Computed values

monoclinic InGaZnO4 in #10, Zn on the Ga site paired with a substitutional W impurity at the In site (Zn_Ga–W_In), cation-ordered cell, minimum-energy defect configuration for every charge state | hybrid DFT (HSE06) (remark: its two charges lie on unlike sites or axes; not checked against measurements) | transition level ε(+1/0) measured from the VBM 2.94 eV | pressure coefficient of ε(+1/0) − E_V -22 meV/GPa | d[E_C − ε(+1/0)]/dP 45 meV/GPa
Mn at the Σ13 (431)[-111] symmetric tilt grain boundary in fcc Cu, one solute atom per 0.98 nm² | DFT (r2SCAN) (remark: not checked against measurements) | solute segregation energy at the as-cleaved fracture surface, no redistribution to more stable sites, relative to a substitutional site in bulk Cu (negative means attraction to the surface) -0.18 eV
Cl:Si(001)-2×1, reaction GeCl2(g) + Cl* → GeCl3* (insertion in a surface bond) at a surface Si atom, slab area 2.36 nm² per cell | transition-state theory on rev-vdW-DF2//r2SCAN+rVV10 (remark: not checked against measurements) | common logarithm of the reaction rate in s⁻¹ per open site under 1 Torr of reactant gas at 400 °C -3.8 | common logarithm of the reaction rate in s⁻¹ per open site under 1 Torr of reactant gas at 600 °C -2.6 | common logarithm of the reaction rate in s⁻¹ per open site under 1 Torr of reactant gas at 800 °C -1.8 | common logarithm of the reaction rate in s⁻¹ per open site under 1 Torr of reactant gas at 1000 °C -1.3 | log10 of the rate constant (s⁻¹) for reaction from the adsorbed state at 400 °C 5.2 | log10 of the rate constant (s⁻¹) for reaction from the adsorbed state at 600 °C 6.6
dissociation of adsorbed NHNH into adsorbed NHN and H on the Hf/N-terminated HfN(100) surface | rev-vdW-DF2 (remark: this method missed its lab check; the program warned about an electronic state) | activation energy from the adsorbed reactant 1.30 eV | transition-state energy referenced to the vapour-phase reactant -1.77 eV